Calculated properties

When MoO$_2$I on Mo(111) is calculated with rev-vdW-DF2 (remark: a pose with a barely broken bond is lower; some starts fell apart, so it may be short-lived), the shortest bond from adsorbate Mo to surface Mo is 2.49 Å, the shortest bond from adsorbate I to surface Mo is 2.72 Å, the shortest bond from adsorbate O to surface Mo is 2.02 Å, the Mo-I bond length within the adsorbate is 2.95 Å and the longest Mo-O bond length within the adsorbate is 2.01 Å.